Compound; Case; Method; Remark; Result
CO on mono-Cl-terminated Ge(100)-(2×1), both dimer atoms carrying one Cl each; intact molecule, surface coverage 0.78 nm^-2; r2SCAN+rVV10; not checked against measurements; binding energy to the surface (negative if bound) -0.10 eV
electron-impact dissociative attachment of SiClBrI2 gas forming SiBrI2 and Cl⁻; -; PBE0-D3(BJ)//ωB97X-D3(BJ); not checked against measurements; thermochemical threshold at 0 K 0.72 eV